1. amorphous InGaZnO₄ (a-InGaZnO₄), Zn atom (bonded to 4 O; 3.36 Å from the defect) at an O vacancy holding one H (charge -1; as H on metal; the missing O was bonded to 1 Ga and 2 Zn; nearest metals Ga at 1.8 Å, Zn at 2.1 Å, In at 2.5 Å, Zn at 3.0 Å and Zn at 3.4 Å): HSE06 on r²SCAN geometries (remark: such values missed their lab check; a learned potential made the glass; metals trap two of the electrons, and in HSE06 such forms are almost never as stable as charge +1; includes a lasting rearrangement of the glass) quadrupole coupling C_Q of ⁶⁷Zn -22.4 MHz
2. amorphous SiO₂ film surface with an areal OH density of 4.1/nm², reaction [CH3O3S]* + MoCl5 → Cl* + [CH3O3S]MoCl4 at a full inhibitor layer of methanesulfonic acid (bound by MeSO3H + OH* → CH3SO3* + H2O; 3.4 per nm²), less one molecule per cell,, in-plane cell area 1.45 nm², pressure of the gas 10 Pa: transition-state theory on optB88-vdW//r²SCAN+rVV10 (remark: not checked against measurements; a higher saddle may lie on the way; from a constrained structure, not a true saddle; one patch of a glass that a learned potential made; the slab has a lower form; with estimated vibrations) Arrhenius activation energy of the reaction from the adsorbed state (400 °C) 1.34 eV, log10 of the rate constant of the reaction from the adsorbed state in s⁻¹ (400 °C) 3.2, log10 of the reverse rate constant in s⁻¹ (400 °C) 8.2, log10 of the reaction probability per collision (400 °C) -7.4
3. lone Ru adatom at an A step (square microfacet) of Ru(0001), with Sb at every third step-edge site: transition-state theory on PBEsol (remark: the same calculation in r2SCAN+rVV10 missed its lab check on barriers; the adatom is metastable, as it's lower once it enters or rearranges the surface; functionals disagree on its spin; the added element's arrangement is assumed) rate per path of hopping on the terrace (25 °C) 0.68 s⁻¹, rate per path of hopping on the terrace (100 °C) 240 s⁻¹, rate per path of hopping on the terrace (250 °C) 190000 s⁻¹, rate per path of hopping on the terrace (400 °C) 7.8e+06 s⁻¹
4. amorphous HfO₂ film surface with an areal OH density of 6.7/nm², reaction O-[C4H12NSi]* + HfI4 → O-HfI3* + [C4H12NSi]I at a full inhibitor layer of bis(dimethylamino)dimethylsilane (bound by SiMe2(NMe2)2 + H* → SiC4H12N* + C2H7N; 1.7 per nm²), less one molecule per cell,, in-plane cell area 1.19 nm², pressure of the gas 10 Pa: transition-state theory on r²SCAN+rVV10 (remark: not checked against measurements; one patch of a glass that a learned potential made; with estimated vibrations) log10 of the prefactor of the reaction from the adsorbed state in s⁻¹ (250 °C) 13.1, log10 of the rate constant of the reaction from the adsorbed state in s⁻¹ (250 °C) -1.6